Calculated properties

We ran rev-vdW-DF2 on SiClN(C(CH$_{3}$)(NCH$_{3}$))(CH$_{3}$)* → Me-amd* + SiCl* on Ni-terminated δ-Ni$_{2}$Si(100) (b < a < c) (Me-amd: N,N'-dimethylacetamidinate) and found that its d$_{TS}$(N-Si), breaking bond is 2.82 Å, its rigid-slab imaginary frequency at the first-order saddle point, given as a positive number is 113 1/cm, its q$_{ads}$(TS), net Bader charge is -0.06 e and its ZPE difference between transition state and initial state is -0.01 eV.